Computed values

Calculations on the point defect Ru_i in monoclinic hafnium oxide (charge -1, spin 1/2, about C1 symmetry, nucleus: Hf with 7 O at 2.11 to 2.29 Å and 1 Ru at 2.72 Å, 2.72 Å from the atom with the most spin) with PBEsol on HSE06 geometries (remark: hardly checked against measurements for such a metal; this charge is never the stable one; the isotropic part lacks core polarization) yield an isotropic ¹⁷⁷Hf hyperfine coupling a of -5.33 MHz and an axial ¹⁷⁷Hf hyperfine coupling b (A∥ = a + 2b) of -0.21 MHz.
With DD-PBE0 on HSE06 geometries, we obtain for the point defect C_O in HZO in Pc, #7 (polar orthorhombic phase, Hf and Zr in alternate (001) planes, charge +1, spin 1/2, on the O site with 2 Hf and 2 Zr at a mean 2.19 Å, about C1 symmetry, nucleus: Hf with 6 O at 2.02 to 2.36 Å and 1 C at 2.53 Å, 2.53 Å from the atom with the most spin) (remark: this charge is never the stable one; the isotropic part lacks core polarization) an isotropic ¹⁷⁷Hf hyperfine coupling a of 28.3 MHz and an axial ¹⁷⁷Hf hyperfine coupling b (A∥ = a + 2b) of 6.88 MHz.